First-principles data

Task: estimate the MS-PBEl result for the (101) surface of Mg5In4Al in P4/mmm (9.4 Å film) (remark: doubtful).
Answer: density of states N(E) averaged over approximately EF ± 0.2 eV 0.472 states/eV per atom

Q: What does PBEsol give for Fe_Co (next to 9 Co and 3 Ir) in Co5Ir in P-62m (1 of 30 replaced)?
A: The energy of substitution is 0.07 eV.

Q: What does PET-OMAD-S (machine-learned potential) give for neutral N_i in CMoNTa in P3m1 (32-site supercell, all Δμ = 0 relative to the elemental phases)?
A: The defect formation energy is 3.58 eV.

Q: What does SevenNet-l3i5 (machine-learned potential) give for Ni_Pt in PdPt2Ti2 in P4/mbm (1 of 12 replaced)?
A: The energy of substitution is 0.49 eV.